[VASP (PBE)] TaC on 2.5 nm HfO2 and 0.5 nm SiO2, oxygen plane with 3 N, contact plane with 4 Ru: threshold voltage = 0.564 V, log₁₀(J_gate) = -7.50 A/cm², gate effective work function = 4.77 eV
[VASP (PBE)] WC gate on 2.3-nm-thick HfO2 and 0.5-nm-thick SiO2 with a capping plane containing 1 Y and an oxygen plane containing 3 C: threshold voltage = 0.516 V, log₁₀(J_gate) = -6.20 A/cm², Q_ch/q = 2.85 10¹²/cm², gate effective work function = 4.72 eV
[VASP (PBE)] MoC on 1.8 nm HfO2 and 0.7 nm SiO2, oxygen plane with 2 N, contact plane with 4 Al: threshold voltage = 0.00894 V, Q_ch/q = 10.9 10¹²/cm², gate effective work function = 4.21 eV
[our DFT code (PBE)] TiN/HfO2/SiO2 heterostructure (t_HfO2 = 1.8 nm, t_SiO2 = 0.7 nm) whose cap, oxygen and contact planes respectively contain 1 Sc, 3 vacant site(s) and 4 vacant site(s): threshold voltage = 0.00472 V, log₁₀(J_gate) = -2.62 A/cm², gate effective work function = 4.21 eV, work of separation = 8.25 J m-2